1. W in Im-3m, ordered Ge-for-W substitution (1 per 16 W sites), neutral W15Ge supercell, space group Pm-3m, uniaxial tension along [100], transverse stresses relaxed: r²SCAN E_strain at tensile strain ε = 15% 251.9 meV/atom, E_strain at tensile strain ε = 16.2% 280.1 meV/atom, E_strain at tensile strain ε = 17.5% 307.3 meV/atom